Simulation summary

Q: What does HSE06 give for the (001) surface of Hf2TaNbGe2 (Immm) (22.0 Å film)?
A: The DOS within ~0.2 eV of E<sub>F</sub> is 0.363 states/eV per atom.